First-principles data

[r²SCAN with semicore states] a-InGaZnO₄ model prepared by cooling at 3 K/ps, 96 O atoms, undefected host, quenched structure no. 3 (remark: such values missed their lab check; a learned potential made the glass): average magnitude of the ¹⁷O quadrupole coupling constant C_Q over all O atoms = 3.66 MHz, mean absolute ¹⁷O C_Q of the 44 OM3 sites (M = metal) = 4.64 MHz, mean absolute ¹⁷O C_Q of the 52 OM4 sites (M = metal) = 2.83 MHz